Formula, Symmetry, System, Theory, Remark, Result
a-In-Ga-O (cation ratio In:Ga = 1:1), -, "In atom (bonded to 5 O; 3.85 Å from the defect) at interstitial H (charge -1; as H on metal; nearest metals In at 1.8 Å, In at 2.2 Å, In at 2.5 Å, Ga at 3.0 Å and Ga at 3.2 Å)", LAK on r2SCAN geometries, "such values missed their lab check, which had only other elements; a learned potential made the glass; usually not the lowest form at this charge; the sign means little, as η is near 1", quadrupole coupling constant C_Q of ¹¹⁵In 93 MHz
ferroelectric t-PbTiO3(001) (P4mm) between (001)-oriented platinum plates with no voltage across them, -, "17 cation planes thick, ending in PbO, fcc Pt strained to fit the film, abrupt single-domain model, with Ba in place of all the outermost cations at its top interface, polarized toward the top interface, planes counted from the interface that the polarization points away from", r2SCAN+rVV10, not checked against measurements, PDOS of cation plane 13 at the Fermi level 1.7e-05 per eV per cation; PDOS of cation plane 14 at the Fermi level 0.00076 per eV per cation; PDOS of cation plane 15 at the Fermi level 0.00033 per eV per cation; PDOS of cation plane 16 at the Fermi level 0.0070 per eV per cation; PDOS of cation plane 17 at the Fermi level 0.018 per eV per cation
amorphous SiO2 with 4.1 OH/nm², -, "band of the bend of CH bonded to two C and Ru (mixed with the C-C stretch of CH bonded to two C and Ru; the highest in wavenumber of 3 such; 2 modes per cell) at the reacting site before the step O-H* + O-Ru(EtCp)* → (O)2Ru* + EtCpH (earlier: Ru(EtCp)(dmpd) binds at O-H and loses dmpd as Hdmpd; dmpd = 2,4-dimethylpentadienyl), 1.5 nm² cell", r2SCAN+rVV10, "one small patch, and a learned potential made the glass", contribution of the assigned motion to the band 45 %
Al(N(CH3)2)2(CH3) adsorbed on the aluminum-terminated (110) face of Al3Ta, -, -, detailed balance with unit sticking on optB88-vdW//rev-vdW-DF2, the same calculation in rev-vdW-DF2 missed its lab check on binding energies, common logarithm of the desorption rate coefficient k_des in s⁻¹ at 400 °C -0.8
the reaction SiH2Cl2* → SiH2Cl* + Cl* on Si-terminated NbSi2(10-12) precovered with 9.1 Cl per nm², -, 1.53 nm² cell, optB88-vdW//rev-vdW-DF2, "the same calculation in rev-vdW-DF2 missed its lab check on clean surfaces' barriers; the surface itself rearranges; the layer rearranges into a higher form than its reference, and a lower one may exist; an adsorbed state may be short-lived; the layer has a lower arrangement that the search missed; counts from the reactant's rearranged layer; the top may be too high, as its layer is in a higher form than the reactant's; the search may have missed a lower arrangement of the layer; may include a further rebuilding of the surface; only an estimate, as no saddle converged", reverse reaction barrier with respect to separately adsorbed products 1.89 eV
TiRuP, P-62m, -, DFT-r2SCAN, not checked against measurements; the lattice has imaginary phonons at 295 K in one or more functionals, Ti p contribution to the projected density of states at the Fermi level 1 %; percentage Ti d character of the projected density of states at the Fermi level 56 %; percentage Ru s character of the projected density of states at the Fermi level 1 %; Ru p contribution to the projected density of states at the Fermi level 2 %; percentage Ru d character of the projected density of states at the Fermi level 31 %; percentage P s character of the projected density of states at the Fermi level 1 %
alpha-Bi2Te3, -, "vanadium substituting for Bi, with the pure elements as reservoirs", r2SCAN+rVV10 with HSE06 band edges, not checked against measurements, defect formation energy at mid-gap -0.23 eV; stable charge state q at midgap EF -1 e
a-In-Zn-O (cation ratio In:Zn = 5:1), -, "O atom (neighbours In at 2.10 Å (which has 5 O), In at 2.12 Å (5 O), In at 2.18 Å (6 O), In at 2.54 Å (6 O)), defect-free, quenched sample 4, 1 eV broadening, energy scale calibrated to ZnO's measured peak", r2SCAN with a full core hole, such values missed their lab check; a learned potential made the glass, onset energy of the oxygen K-edge NEXAFS spectrum at the 0.25 Mb level 531.39 eV; O K-edge absorption centroid position in the 528–548 eV window 538.26 eV; photon energy of the 1st of 3 absorption maxima at the oxygen K edge 533.3 eV; O K-edge absorption peak energy (2nd of 3 peaks) 537.2 eV; O K-edge XANES peak position (peak 3 of 3) 538.9 eV
GaSb, -, "Co substituting for Ga, charge -1, 3 unpaired electrons, no free-carrier scattering, 1e20 defects/cm³", PBEsol (partly with r2SCAN force constants) + T-matrix and Boltzmann transport, the same calculation in r2SCAN missed its lab check on dopants that give free carriers; the defect's scattering is probably a little low; leaves out scattering by the defect's spin or reorientation; the host's gap nearly or wholly closes in this functional, κ_lat at 300 K with the defect modeled as a pure force-constant perturbation 24.1 W/mK
CoSi2, Fm-3m, Hf on Co's site, DFT-r2SCAN, not checked against measurements, solution energy of Hf relative to bulk Hf and bulk Co 3.01 eV
rutile GeO2, P42/mnm, K on Ge's site, DFT-HSE06, a further charge may be stable, highest stable charge state 2 e; minimum stable charge q_min -3 e
NbP, I41md, "free-standing 1.09 nm thick (112) film, 10 atomic layers, unlike faces with the top one Nb-terminated, with 3.4 Cl atoms/nm² adsorbed in an ordered layer on the top face", RPBE on rescaled r2SCAN geometries, functionals differ widely on its moments, Fermi-level DOS normalized per conductor atom 0.537 states/(eV atom)
monoclinic (P21/c) Hf0.5Zr0.5O2 with La on 6.25% of cation sites and Cl on 3.12% of anion sites, -, "stress-free, one quasi-random Hf15Zr15La2O62Cl2 cell", DFT-HSE06, -, "orientationally averaged static dielectric constant, clamped cell 19.5; smallest eigenvalue of the static εr tensor at zero strain change 16.7; intermediate principal component of the static permittivity tensor (clamped) 20.4; maximum principal value of the clamped static dielectric tensor (constant strain) 21.2"
amorphous In-Ga-Zn oxide (In:Ga:Zn = 1:4:1), -, "Ga atom (with a share of the trapped electrons; neighbours O at 1.86, 1.87 and 2.00 Å; nearest metal Ga at 2.47 Å; 1.52 Å from the defect) at an O vacancy (charge 0; the missing O was bonded to 3 Ga; nearest metals Ga at 1.5 Å, Ga at 1.7 Å, Ga at 2.5 Å, Ga at 3.3 Å and Ga at 3.5 Å)", LAK on r2SCAN geometries, such values missed their lab check; a learned potential made the glass, quadrupole interaction constant C_Q of the ⁷¹Ga nucleus 24.2 MHz; electric-field-gradient (EFG) asymmetry η 0.63
beta-Ga2O3, C2/m, "Sr on Ga's site, charge +1, spin 1, on the Ga site with 6 O at a mean 2.00 Å, about Cs symmetry, nucleus: Sr with 7 O at 2.25 to 2.87 Å, part of the defect, 2.39 Å from the atom with the most spin", PBEsol on HSE06 geometries, "a lower, rearranged state exists; the isotropic part lacks core polarization", strontium-87 Fermi-contact hyperfine coupling -1.91 MHz; ⁸⁷Sr anisotropic hyperfine coupling b (A∥ = a + 2b) -2.63 MHz
second transition state in the aqueous oxidation of the Si-H bond of SiH(GeH3)2-H (a cluster model of SiGe) by H2O2 with HF, -, "3 further explicit waters, etchant at 1 mol/L, its parts already together, multistep oxidation; at this point: H-O forms, Si-H breaks and O-O breaks", ωB97M-V/SMD//B3LYP-D4, -, Wiberg bond order between the central Si and the leaving H 0.71; IAO charge on the central Si atom 0.56 e; IAO partial charge of the leaving hydrogen atom -0.12 e
HfZrO4, Pc, "Al on Hf's site next to W on Hf's site, polar orthorhombic phase, Hf and Zr in alternate (001) planes, charge -2, spin 3/2, about C1 symmetry, nucleus: Zr with 7 O at 2.04 to 2.24 Å, 3.39 Å from the atom with the most spin", r2SCAN on HSE06 geometries, hardly checked against measurements for such a metal; the isotropic part lacks core polarization; in a test radical the isotropic part was over 25% off the all-electron value, ⁹¹Zr anisotropic hyperfine coupling constant b (A∥ = a + 2b) 0.28 MHz
TiAlN2, I4_1/amd, "interstitial I diffusion, at rest I takes a site of N and pushes that atom out, at the highest saddle for diffusion in three dimensions, I next to 4 N and 2 Al and 2 Ti, host Al displaced off the lattice sites", DFT-r2SCAN, "rough, from a coarse k-mesh", relaxation volume 38.6 Å^3
SiGe (F-43m) with Zn replacing 1.56% of the Si atoms (3.7×10²⁰ cm⁻³), -, "ordered alloy, periodic array of neutral dopants, at the undoped r2SCAN lattice, no spin-orbit coupling", TASK on r2SCAN geometries, the same calculation in HSE06 missed its lab check, "calculated bandgap shift upon doping, measured between the host-like band edges -0.157 eV"
[WO(C7H4O3)(OH)2(H2O)] in aqueous solution, -, "octahedral, singlet, ligand bound by 1 carboxyl O and 1 phenolic O; ligand, in any protonation state: salicylate", B3LYP-D4/C-PCM with 12 explicit outer waters, -, nHB accepted from outer-shell waters 5
amorphous In-Ga-Zn oxide (In:Ga:Zn = 2:1:3), -, "In atom (bonded to 6 O at 2.08 to 2.33 Å), defect-free, quenched sample 5", LAK on r2SCAN geometries, "such values missed their lab check, which had only other elements; a learned potential made the glass", quadrupole coupling constant C_Q of ¹¹⁵In 110 MHz
reaction SiC(CH3)(NCH3)2* → Me-amd* + Si* on Ni/Si-terminated NiSi(010) (axes b < a < c), -, "Me-amd: N,N'-dimethylacetamidinate", harmonic transition-state theory on optB88-vdW//rev-vdW-DF2, the same calculation in rev-vdW-DF2 missed its lab check on barriers; the surface itself rearranges; a pose that displaces a surface atom is lower, "200 °C forward rate constant, log10(k/s⁻¹) 10.5; 300 °C forward rate constant, log10(k/s⁻¹) 11.0; 400 °C forward rate constant, log10(k/s⁻¹) 11.3"
AlN, -, "Ge-vacancy pair (Ge_Al–Vac_Al), charge -1, spin 1/2, about Cs symmetry, nucleus: N with 4 Al at 1.88 to 1.93 Å, 2.86 Å from the atom with the most spin, mean of 2 alike", PBEsol on HSE06 geometries, -, a_iso(¹⁴N) 3.01 MHz; ¹⁴N anisotropic hyperfine constant b (A∥ = a + 2b) 2.02 MHz; CQ(¹⁴N) 0.12 MHz; Voronoi atomic spin population ρ 0.037 electrons
β-ZrF4(100) slab with one ZrF4 unit added, -, "reaction Zr(tfac)* + F* + Htfac(g) → Zr(tfac)2* + HF(g) (tfac = trifluoroacetylacetonate) at the added Zr atom (originally bonded to 6 F), 1.54 nm² cell", HSE06-D3(BJ)//r2SCAN+rVV10, not checked against measurements, reaction energy of the ligand uptake step -0.44 eV
ferroelectric orthorhombic HfO2, -, "Sc-Si pair (Sc_Hf–Si_Hf), charge -2, spin 1/2, about C1 symmetry, nucleus: Sc with 7 O at 2.13 to 2.35 Å, part of the defect, 3.25 Å from the atom with the most spin", DFT-HSE06, transition-metal guests' couplings missed their lab check; the electron may be partly the host's own, ⁴⁵Sc principal hyperfine coupling constant (smallest in magnitude) 4.73 MHz; ⁴⁵Sc A-tensor principal component of intermediate magnitude 5.36 MHz; principal ⁴⁵Sc hyperfine coupling constant (largest in magnitude) 8.75 MHz; core spin-polarisation part of the isotropic HFCC of scandium-45 -1.27 MHz
"RuCl2(CO)3(ads) → RuCl(CO)3(ads) + Cl(ads) on Al-terminated RuAl(100), C2H5-precovered at 3.7 nm⁻²", -, 1.07 nm² cell, RPBE//rev-vdW-DF2, "the layer rearranges into a higher form than its reference, and a lower one may exist", activation energy from the adsorbed reactant 0.60 eV; energy of the activated complex relative to the reactant in the gas phase -0.67 eV
a-In-Zn-O (cation ratio In:Zn = 2:1), -, "O atom (bonded to 2 In and 1 Zn; to 3 In and 1 Zn without the defect; 1.63 Å from the defect) at an O vacancy (charge 0; the missing O was bonded to 3 In and 1 Zn; nearest metals In at 2.0 Å, In at 2.1 Å, In at 2.5 Å, Zn at 2.8 Å and In at 3.0 Å)", HSE06 on r2SCAN geometries, such values missed their lab check; a learned potential made the glass; it may ionize in a larger cell, C_Q(¹⁷O) -4.80 MHz
(0001)-oriented wurtzite AlN between short-circuited oxygen-terminated RuO2(101) electrodes, -, "8 cation planes thick, rutile RuO2 strained to fit the film, single domain, polarized from bottom to top, with one N vacancy in the outermost layer at the top interface, one per 50 Å², neutral cell, planes counted from the interface that the polarization points away from", r2SCAN+rVV10, not checked against measurements; an electrode reconstructed, Fermi-level-referenced band shift from the defect at cation plane 7 -0.37 eV; Fermi-level-referenced band shift from the defect at cation plane 8 -0.42 eV
Al0.25Ga0.75N/Si3N4 heterostructure formed on the polar surfaces of Al0.25Ga0.75N, -, "N atom (bonded to 2 Al at 1.88 to 1.97 Å, 1 Si at 1.93 Å and 1 Ga at 2.12 Å; 3.3 Å from the defect's centre; 0.4 Å into the Al0.25Ga0.75N from the interface at the N face (000-1) of Al0.25Ga0.75N) at an N vacancy (charge +1; 3.3 Å into the Al0.25Ga0.75N from the interface at the N face (000-1) of Al0.25Ga0.75N) in a stack", PBEsol ΔSCF on HSE06 geometries, atoms' shifts narrowly missed their lab check; one small model of the interface, N 1s core-level shift (CLS) referenced to the same atom in the defect-free cell 0.45 eV; contribution of initial-state effects to the nitrogen 1s XPS shift compared with the same atom without the defect 0.51 eV; core-hole screening contribution to the N 1s shift with respect to the same atom in the absence of the defect -0.06 eV
the transition state of the gas-phase protolysis RhF6 + HCOOH → Rh(HCOO)F5 + HF, -, "quartet path, step 1 of 3", ωB97X-D3(BJ), -, Rh-F internuclear distance for the bond broken in going from reactants to products 1.89 Å; Mayer bond order of the Rh–F bond broken in the reaction 0.70; H-O internuclear distance for the bond broken in going from reactants to products 0.97 Å; Mayer bond order of the H–O bond broken in the reaction 0.91; Rh-O bond distance (bond that forms during the reaction) 2.56 Å; Rh-O MBO (bond formed on reaction) 0.11
a-In–Ga–Zn–O with cation ratio In:Ga:Zn = 1:3:2, -, "Ga atom (bonded to 5 O; 3.29 Å from the defect) at interstitial H (charge -1; as H on metal; nearest metals In at 1.9 Å, Ga at 1.9 Å, Zn at 2.0 Å, Ga at 3.1 Å and Ga at 3.3 Å)", DFT-r2SCAN, "not checked against measurements; a learned potential made the glass; usually not the lowest form at this charge; without the cell's charged background, about 0.2 eV higher per unit of positive charge; with the core hole its sign may differ", "ΔEB(Ga 1s, initial state) with respect to the pristine-film Ga average -0.21 eV; Ga 1s binding energy shift in the initial-state approximation, relative to the same atom without the defect -0.22 eV"
2H-phase WS2 (P63/mmc) with 1% N-for-S substitution (dopant concentration 3.7×10²⁰ cm⁻³), -, "bulk layered crystal, periodic array of neutral dopants, at the undoped r2SCAN+rVV10 lattice, no spin-orbit coupling", r2SCAN on r2SCAN+rVV10 geometries, not checked against measurements, ΔEV on doping (host-core aligned) 0.103 eV; VBM spectral weight 86 %; projection of the VBM state onto N 3.8 %; doping-induced conduction band edge shift (aligned at the host cores) 0.030 eV; fraction of spectral weight preserved at the conduction band edge 97 %; nitrogen character of the conduction band edge 0.1 %